Computed values

Compound  Space group  Theory  Remark  Energy of mixing from Cs2PbClBr5 and Cs2PbClI5 in the I4mm structure [meV/atom]
Cs2PbClI3Br2  Fmm2  r2SCAN+rVV10  doubtful: the cell and its end members may not have kept one structure  6.003